Calculated properties

compound & case & theory & remark & result \\
\hline
solute W at the coherent Ir(111)/Ru(0001) heterointerface & one impurity atom per 0.77 nm², near-coincidence match of 1:1 surface cells, in-plane rotation 0°, misfit accommodated by straining the ruthenium 0.5% and 0.5% & RPBE & the same calculation in r2SCAN missed its lab check; an idealized interface, with no sites tried inside the Ru; the conductor would break within itself first & Rice-Wang change in the work of separation per solute atom (negative if embrittling) (solute on the Ir fracture surface) -0.47 eV \\
Ta solute at the Σ9 (111)/(-1-15)[1-10] asymmetric tilt GB in fcc Cu & A = 1.00 nm² per solute & DFT (PBEsol) & only its sign in r2SCAN was checked against measurements & Rice-Wang change in the work of separation per solute atom (negative if embrittling) (solute at its most stable site on either fracture surface) 0.27 eV \\
grain-boundary Cl in fcc Au, S11 (113)[1-10] symmetric tilt boundary & A = 0.71 nm² per solute & DFT (r2SCAN) & only its sign was checked against measurements & Rice-Wang change in the work of separation per solute atom (negative if embrittling) (solute at its most stable site on either fracture surface) -2.22 eV; change in the work of separation per area (solute at its most stable site on either fracture surface) -0.50 J/m² \\
Cu in place of W at the WSi$_{2}$(110) (tetragonal) / TiN(111) (N-terminated) coincidence interface & 1 solute per 0.71 nm², 4:9 surface unit cell match, twist angle 0.2°, TiN strain 1.2% and 0.4% & DFT (PBEsol) & the same calculation in r2SCAN missed its lab check; an idealized interface, with no sites tried inside the TiN; the fracture surfaces are metastable & Rice-Wang change in the work of separation per solute atom (negative if embrittling) (solute on the TiN fracture surface) -1.86 eV \\
bcc Mo Σ5 (001) twist grain boundary containing In & A = 0.99 nm² per solute & DFT (PBEsol) & only its sign in r2SCAN was checked against measurements & Rice-Wang change in the work of separation per solute atom (negative if embrittling) (solute at its most stable site on either fracture surface) -2.07 eV \\
Fe at the coincidence-site interface joining Mo(001) to TiN(001) & 1 solute per 0.79 nm², 8:9 surface unit cell match, twist angle 45°, TiN strain -0.7% and -0.7% & DFT (PBEsol) & the same calculation in r2SCAN missed its lab check; an idealized interface, with no sites tried inside the TiN & Rice-Wang change in the work of separation per solute atom (negative if embrittling) (solute on the Mo fracture surface) 1.16 eV \\
Ge located at the Σ5 (001) twist grain boundary of fcc Ir & A = 0.74 nm² per solute & DFT (r2SCAN) & only its sign was checked against measurements & Rice-Wang change in the work of separation per solute atom (negative if embrittling) (solute at its most stable site on either fracture surface) -1.90 eV; change in the work of separation per area (solute at its most stable site on either fracture surface) -0.41 J/m² \\
W substituting for Al at the coincidence interface of RuAl(110) with Ta-terminated WC-type TaN(0001) & one solute atom per 1.51 nm², matched at 6:10 surface cells, rotated by 24.7°, TaN strained by 1.6% and -0.5% & RPBE & the same calculation in r2SCAN missed its lab check; an idealized interface, with no sites tried inside the TaN; the conductor would break within itself first & Rice-Wang change in the work of separation per solute atom (negative if embrittling) (solute on the RuAl fracture surface) -0.22 eV \\